| Compound | Symmetry | System | Method | Density of states within about 0.2 eV of the Fermi level [states/eV per atom] |
|---|---|---|---|---|
| L12 YPd3 | Pm-3m | (111) surface, 7.0 Å film | DFT (PBEsol) | 0.510 |